Tc on Mg's site in MgO [Fm-3m] (charge 0, spin 1/2, about D4h symmetry, nucleus: O with 5 Mg at 2.03 to 2.09 Å and 1 Tc at 2.21 Å, 2.21 Å from the atom with the most spin, mean of 2 alike) was studied in HSE06, where its ¹⁷O principal hyperfine coupling constant (smallest in magnitude) equals 0.71 MHz, its principal component of A(¹⁷O) with the second-largest magnitude equals 0.76 MHz, its largest-magnitude principal value of the ¹⁷O hyperfine tensor equals 0.76 MHz and its core contribution to the ¹⁷O Fermi contact term equals -0.79 MHz.

Within r2SCAN+rVV10, the etch step CCl4(g) → CCl3 (near the surface, with no covalent bond to it) + Cl (on 1 Sn), where the CCl3 is held as a cation (CCl4 breaking its C-Cl bond) on bare rutile SnO2(110) (1.29 nm² cell) (remark: not checked against measurements; sensitive to the slab's thickness) is found to have a binding energy of the reactant to the surface (negative if bound) of -0.96 eV.

A Zn atom (bonded to 4 O at 1.96 to 1.99 Å) in a-In-Zn-O (cation ratio In:Zn = 1:2) (defect-free, quenched sample 5) was studied in HSE06 on r2SCAN geometries (remark: such values missed their lab check; a learned potential made the glass), where its ⁶⁷Zn quadrupole coupling C_Q (eQV_zz/h) equals 13.9 MHz.

an additional Br atom in a-W2N (mean over cells) was studied in r2SCAN on a learned potential's geometries (remark: a learned potential made the glass; too high, as those sites weren't relaxed in DFT), where its median energy of its other sites above the most stable equals 4.52 eV.